At the r2SCAN+rVV10//rev-vdW-DF2 level, W(110) with adsorbed C2H2 (remark: the same calculation in rev-vdW-DF2 missed its lab check) shows an adsorption energy (negative if bound) of -5.02 eV and a formation energy (against CH4(g) and H2(g)) of -0.11 eV.
At the ωB97M-V//r2SCAN+rVV10 level, GaMe3 adsorbed on Si0.5Ge0.5(100)-(2×1), with one Cl on each dimer atom (coverage 0.82 per nm², intact) (remark: not checked against measurements; one random arrangement of the alloy; at best metastable, as a reacted form is lower in r2SCAN+rVV10) shows an adsorption energy (negative if bound) of -0.41 eV.
At the rev-vdW-DF2//r2SCAN+rVV10 level, acetone adsorbed on hydroxylated monoclinic HfO2(-111), with 2.3 terminal OH and 2.3 bridging OH per nm² (coverage 0.76 per nm², intact) (remark: not checked against measurements; a bond of the surface opens) shows an adsorption energy (negative if bound) of -1.10 eV.
At the RPA@PBEsol//r2SCAN+rVV10 level, pyridine adsorbed on hydroxylated α-Al2O3(0001), with 15.3 bridging OH per nm² (coverage 0.73 per nm², intact) (remark: not checked against measurements) shows an adsorption energy (negative if bound) of -0.41 eV.
According to rev-vdW-DF2//r2SCAN+rVV10, SOCl2 adsorbed on bare anatase TiO2(101) (coverage 0.86 per nm², intact) (remark: not checked against measurements) has an adsorption energy (negative if bound) of -0.67 eV.
According to ωB97M-V//r2SCAN+rVV10, SiMe3(NHSiMe3) adsorbed on β-Si3N4(0001) with 6.0 NH2 and 6.0 NH per nm² (coverage 0.67 per nm², intact) (remark: not checked against measurements) has an adsorption energy (negative if bound) of -0.68 eV.
At the r2SCAN+rVV10 level, PH3 adsorbed on hydroxylated rutile SnO2(110), with 4.7 terminal OH and 4.7 bridging OH per nm² (coverage 0.78 per nm², intact) (remark: not checked against measurements; depends on the slab's thickness) shows an adsorption energy (negative if bound) of -0.30 eV.
According to rev-vdW-DF2//r2SCAN+rVV10, GaEt3 adsorbed on hydroxylated bixbyite Y2O3(111), with 3.1 bridging OH per nm² (coverage 0.52 per nm², intact) (remark: not checked against measurements) has an adsorption energy (negative if bound) of -1.69 eV.
At the optB88-vdW//rev-vdW-DF2 level, molecularly adsorbed cyclohexa-1,3-diene on rhodium (211) (chd: 1,3-cyclohexadiene) (remark: the same calculation in rev-vdW-DF2 missed its lab check) shows an adsorption energy (negative if bound) of -2.88 eV and a formation energy (against CH4(g) and H2(g)) of 3.62 eV.
At the RPBE level, CO adsorbed on bare Mo(110) (coverage 0.89 per nm², intact) (remark: the same calculation in r2SCAN+rVV10 missed its lab check) shows an adsorption energy (negative if bound) of -1.48 eV.
At the ωB97M-V//r2SCAN+rVV10 level, Hf(NMe2)4 adsorbed on AlN(0001), with NH2 on three in four of the top Al atoms and NH3 on the rest (coverage 1.00 per nm², intact) (remark: not checked against measurements; the slab has an unscreened polarization field) shows an adsorption energy (negative if bound) of -0.86 eV.
According to rev-vdW-DF2//r2SCAN+rVV10, NMe3 adsorbed on hydroxylated monoclinic ZrO2(-111), with 4.5 bridging OH per nm² (coverage 0.75 per nm², intact) (remark: not checked against measurements) has an adsorption energy (negative if bound) of -0.96 eV.
According to r2SCAN+rVV10, N2 on Si(100)-(2×1) where every dimer carries one OH on one atom and one H on the other, the OH always on the same side of the row (coverage 0.85 per nm², intact) (remark: not checked against measurements) has an adsorption energy (negative if bound) of -0.13 eV.
According to ωB97M-V//r2SCAN+rVV10, H2O adsorbed at the bare (010) face of α-MoO3 (coverage 0.77 per nm², intact) has an adsorption energy (negative if bound) of -0.34 eV.
According to rev-vdW-DF2, HCOOH(ads) on PhEt/Ru(0001) (PhEt coverage 1.3 nm⁻²) (1.59 nm² cell, PhEt: ethylbenzene) (remark: this method missed its lab check on clean surfaces) has an adsorption energy (negative if bound) of -0.73 eV.
At the ωB97M-V//r2SCAN+rVV10 level, adsorbed SiH2I2 on alpha-cristobalite SiO2(101), 4.9 single SiOH/nm² (coverage 0.61 per nm², intact) (remark: the same calculation in r2SCAN+rVV10 missed its lab check) shows an adsorption energy (negative if bound) of -0.55 eV.
According to optB88-vdW//rev-vdW-DF2, Al(hfac)I2 adsorbed on Al-terminated θ-CuAl2(001) (hfac: hexafluoroacetylacetonate) (remark: the same calculation in rev-vdW-DF2 missed its lab check; an adsorbate has partly split; some starts fell apart, so it may be short-lived) has an adsorption energy (negative if bound) of -3.25 eV and a formation energy (against Al(s), HI(g), H2O(g), CH4(g), HF(g) and H2(g)) of 2.33 eV.
At the ωB97M-V//r2SCAN+rVV10 level, Cl2* on β-Ga2O3(010) fluorinated with 2.9 on-top and 8.7 bridging F per nm² (coverage 0.73 per nm², intact) (remark: not checked against measurements; the surface is metastable, as it has a lower form) shows an adsorption energy (negative if bound) of -0.54 eV.
According to HSE06-D3//r2SCAN+rVV10, Zr(NMe2)4 adsorbed on hydroxylated hexagonal La2O3(0001), with 10.0 OH per nm² (coverage 0.83 per nm², intact) (remark: not checked against measurements; one of several forms of this termination; the surface is metastable, as it has a lower form) has an adsorption energy (negative if bound) of -2.35 eV.
According to r2SCAN+rVV10//rev-vdW-DF2, CH3OH adsorbed on Si-terminated Mo5Si3(110) (remark: the same calculation in rev-vdW-DF2 missed its lab check) has an adsorption energy (negative if bound) of -0.77 eV and a formation energy (against CH4(g), H2O(g) and H2(g)) of 0.51 eV.
At the rev-vdW-DF2 level, adsorbed O2 on Ir(111) with preadsorbed O at 9.7 atoms/nm² (1.03 nm² cell) (remark: this method missed its lab check on clean surfaces; the layer rearranges into a higher form than its reference, and a lower one may exist; the search may have missed a lower arrangement of the layer) shows an adsorption energy (negative if bound) of -0.51 eV and a change in adsorption energy from the clean surface (positive if weaker) of 1.08 eV.
According to rev-vdW-DF2, CoCp(CO)2 adsorbed on Co/Si-terminated CoSi(100) precovered with 20.5 Co per nm² (1.56 nm² cell) (remark: this method missed its lab check on clean surfaces; a pose with a barely broken bond is lower; an adsorbed state may be short-lived; it may split as it lands) has an adsorption energy (negative if bound) of -3.33 eV.
According to optB88-vdW//rev-vdW-DF2, adsorbed TaI3 on Si-terminated TaSi2(10-12) (remark: the same calculation in rev-vdW-DF2 missed its lab check; the surface itself rearranges) has an adsorption energy (negative if bound) of -4.98 eV and a formation energy (against Ta(s), HI(g) and H2(g)) of -4.84 eV.
At the rev-vdW-DF2 level, SiMe(NMe2)3 adsorbed on bare Cu(111) (coverage 1.14 per nm², intact) (remark: the same calculation in r2SCAN+rVV10 missed its lab check) shows an adsorption energy (negative if bound) of -0.66 eV.